DFT results

compound; symmetry; theory; net magnetization [μ_B/atom]
Lu2Ni2Sn; No. 71; DFT-r2SCAN; 0.00
Li2RhH2; No. 139; DFT-r2SCAN; 0.00
TcBeGa2; No. 139; DFT-r2SCAN; 0.00
Li5SbO5; No. 12; DFT-r2SCAN; 0.00